DFT (r2SCAN) run on Si2GeN4 in P1, no. 1, neutral Vac_N center (site 6 of 16), 28 atoms/cell finished: mean outward shift of the defect site's first shell of neighbours = -0.033 Å, largest shift of a host atom = 0.212 Å
DFT (r2SCAN) run on PdSe in P-3m1, no. 164 finished: lattice constant a = 3.832 Å, lattice constant c = 5.794 Å
DFT (PBEsol) run on InSb in Imm2, (100) surface, 11.2 Å film finished: mean distance to the nearest neighbour = 3.031 Å, distance between the film's outermost nuclei = 8.549 Å, shortest distance between two atoms = 3.030 Å
PET-OMat-S (machine-learned potential) run on AuInTe2 in P3m1 finished: volume = 34.8 Å³ per atom
PBE+D3 run on Al4Ga3InP6As2 in Pm, no. 6 finished: electron effective mass = 0.30 electron masses
DFT (PBEsol) run on Mg4CdS5 in I-4m2, (100) surface, 8.1 Å film finished: electron affinity = 3.55 eV
DFT (r2SCAN) run on Al7AsSb6 in R3m, no. 160, Zn_Al center (site 1 of 7), with 3.57% zinc finished: lattice constant a = 4.314 Å, lattice constant c = 74.32 Å, mean distance from the doped site to its 4 nearest neighbours = 2.624 Å, change in volume per atom = -0.214 %
SevenNet-l3i5 (machine-learned potential) run on LiGaAsI in R3m, neutral Ga interstitial, 28-atom cell, from the pure elements finished: formation energy = 1.36 eV